formula  symmetry  system  functional  remark  result
α-cristobalite SiO2(101) with 4.9 single silanols per nm²  -  band of the N-C stretch of CH2 bonded to C and N (mixed with the C-C stretch of CH3 bonded to C; the lower in wavenumber of 2 such; one mode per cell) at the reacting site after the step O-H* + Hf(NEtMe)4 → O-Hf(NEtMe)3* + HNEtMe, 1.6 nm² cell  rev-vdW-DF2  such values missed their lab check in r2SCAN+rVV10; the product may have lower forms  harmonic wavenumber 840 cm-1
bare monoclinic HfO2(001)  -  F atom (bonded to 2 Hf of the surface; one of 3 alike) of reacted NF3 (split into N (on O) and 3 × F (on Hf)), coverage 0.95 per nm²  HSE06 ΔSCF on r²SCAN+rVV10 geometries  not checked against measurements; the surface is metastable, as it has a lower form; other products may be lower  core-level F 1s binding-energy shift (relative to F bonded to N in gaseous NF3) -4.35 eV
pre-reaction complex of the gas-phase protolysis Ti(CH₃)Cl₃ + CH₃OH → Ti(CH₃O)Cl₃ + CH₄  -  singlet state  ωB97X-D3(BJ)  -  entropy at 298 K and 1 bar relative to the separated reactants -151.1 J/(mol K); total Hirshfeld charge on the first reactant's atoms -0.22 e
the reaction CC(O)CHC(O)O* → OC(O)CHCO* + C* on Rh(100)  -  -  harmonic transition-state theory on RPBE//rev-vdW-DF2  -  log10 of the forward rate constant in s⁻¹ (200 °C) 3.2; log10 of the forward rate constant in s⁻¹ (300 °C) 5.0; log10 of the forward rate constant in s⁻¹ (400 °C) 6.3; log10 of the backward rate constant in s⁻¹ (300 °C, per site at unit coverages) -0.2
cyclo[C(CHC)CHCHCHCH]/Ni₂Al₃(101̄1) adsorption system (Al-terminated surface)  -  -  rev-vdW-DF2  this method missed its lab check  formation energy (against CH4(g) and H2(g)) 6.70 eV
short-circuited Ru(0001)/Hf₀.₅Zr₀.₅O₂(001)/Ru(0001) capacitor with a polar Pca2_1 film  -  8 cation planes thick, ordered alloy, hcp Ru strained to fit the film, abrupt single-domain model, polarization counted from cubic fluorite, polarized from bottom to top, with one O moved from the film's outermost layer into the electrode at the bottom interface, one per 79 Å², neutral cell  RPBE on r²SCAN+rVV10 geometries  the same calculation in r2SCAN+rVV10 missed its lab check; the electrode is strained by up to 5.9%  energy to move that O into the electrode 3.98 eV
4H-SiC  -  substitutional Ir on the Si site (Ir_Si), 4H polytype, charge -2, spin 3/2, on the hexagonal site of Si, about C3v symmetry, nucleus: Si with 4 C at 1.83 to 1.90 Å, 3.07 Å from the atom with the most spin, mean of 6 alike  DD-PBE0 on HSE06 geometries  -  net spin on the atom (in its Voronoi cell) 0.049 electrons
the aqueous cleavage of the Ge-Si bond of GeH2-Si on an edge of a ten-atom cage cut from silicon and capped with H, as on a (100) face, with Si elsewhere (a cluster model of SiGe) by water  -  3 further explicit waters, in pure water, direct path with no adduct  r²SCAN-D4/SMD//B3LYP-D4  this method missed its lab check; the change with temperature is unreliable; rough, as its top isn't a saddle; ωB97M-V's barriers for Ge and SiGe are far above those from measured etch rates  log10 of the Eyring rate per bond in s⁻¹ (80 °C, in pure water) -14.7; log10 of the Eyring rate per bond in s⁻¹ (160 °C, in pure water) -11.0
Pb on Sn's site in free-standing monolayer 1T-SnSe2  -  -  HSE06  such sites, shapes and spins missed their lab check  net spin moment (charge 0) 0.0 μB; distance from the Pb atom to its nearest neighbour, Se (charge 0) 2.78 Å; Bader charge of the Pb atom (charge 0) 1.12 e; net spin moment (charge -1) 1 μB; distance from the Pb atom to its nearest neighbour, Se (charge -1) 2.88 Å; Bader charge of the Pb atom (charge -1) 1.02 e
a Ge dangling bond (backed by two Si and one Ge) near the interface of SiO2 on relaxed Si0.5Ge0.5(001)  -  0.5 Å into the Si0.5Ge0.5 from interface 2, total charge 0, reaction: Ge-H → H in one of that atom's back bonds  r²SCAN + harmonic transition-state theory  one path at one site in one model; only H's modes are counted, with one too many at the saddle; no tunnelling; the same calculation in HSE06 missed its lab check  kinetic isotope effect on the forward rate, hydrogen over deuterium (at 125 °C) 1.3; kinetic isotope effect on the forward rate, hydrogen over deuterium (at 400 °C) 1.1
Ta  Im3̄m, cubic  solute Pd atoms  r2SCAN  this method missed its lab check  equilibrium activation energy of diffusion as an interstitial, from its most stable site 4.19 eV
amorphous In-Ga-Zn oxide (In:Ga:Zn = 1:3:6)  -  Zn atom (bonded to 4 O; 2.97 Å from the defect) at interstitial H (charge -1; as a hydroxyl; nearest metals Zn at 2.2 Å, Zn at 2.4 Å, Ga at 2.4 Å, Zn at 2.7 Å and Zn at 2.8 Å)  HSE06 on r²SCAN geometries  such values missed their lab check; a learned potential made the glass; metals trap two of the electrons, and in HSE06 such forms are almost never as stable as charge +1; includes a lasting rearrangement of the glass  quadrupole coupling C_Q of ⁶⁷Zn 28.9 MHz